Computed values

With a collision-limit estimate on ωB97M(2)//PBE0-D3(BJ), we obtain for the gas-phase reaction GaMe2Et → GaMe2 + Et (remark: not checked against measurements) a log10 of an upper bound on the high-pressure rate constant in s⁻¹ (200 °C) of -14.0, a log10 of an upper bound on the high-pressure rate constant in s⁻¹ (300 °C) of -8.2 and a log10 of an upper bound on the high-pressure rate constant in s⁻¹ (400 °C) of -4.1. With HSE06 on r2SCAN geometries, we obtain for an In atom (bonded to 6 O at 2.09 to 2.35 Å) (the lower in coupling of 2 such) in amorphous In$_{2}$O$_{3}$ (a-In$_{2}$O$_{3}$) (defect-free, quenched sample 1) (remark: such values missed their lab check, which had only other elements; a learned potential made the glass) a quadrupole coupling C_Q of ¹¹⁵In of -172 MHz.